Calculated properties

With ωB97M-V/SMD//B3LYP-D4 with 12 explicit outer waters, we obtain for the complexation reaction [CoF2(H2O)4] + F⁻ ⇌ [CoF3(H2O)3]⁻ + H2O in aqueous solution (remark: this method missed its lab check; the method's mean absolute error on like measurements is 1.8 log units) a log10 of the stability constant at 25 °C of 2.4 and a ΔG°_rxn(25 °C) of -13.6 kJ mol⁻¹.
Calculations on the ligand substitution [Pd(H2O)4]²⁺ + SO4²⁻ ⇄ [Pd(SO4)(H2O)3]⁰ + H2O in aqueous medium (ligand, in any protonation state: sulfate) with PBE0-D3(BJ)/SMD//B3LYP-D4 with 12 explicit outer waters (remark: the same calculation in ωB97M-V/SMD missed its lab check; the method's mean absolute error on like measurements is 2.2 log units; a structure keeps a stray imaginary mode) yield a log10 of the stability constant at 25 °C of 9.2.
Calculations on the aqueous equilibrium [Mn(H2O)6]²⁺ + C2H4NO2⁻ ⇌ [Mn(C2H4NO2)(H2O)4]⁺ + 2 H2O (ligand, in any protonation state: glycinate) with LC-ωPBE-D3(BJ)/SMD//B3LYP-D4 with no outer waters (remark: the same calculation in ωB97M-V/SMD missed its lab check; the method's mean absolute error on like measurements is 8.8 log units) yield a log10 of the stability constant at 25 °C of 11.9.
Calculations on the reaction [La(H2O)9]³⁺ + F⁻ ⇌ [LaF(H2O)8]²⁺ + H2O in aqueous solution with ωB97M-V/SMD//B3LYP-D4 with 12 explicit outer waters (remark: this method missed its lab check; the method's mean absolute error on like measurements is 1.8 log units) yield a log10 of the stability constant at 25 °C of 2.8 and a ΔG°_rxn(25 °C) of -16.2 kJ mol⁻¹.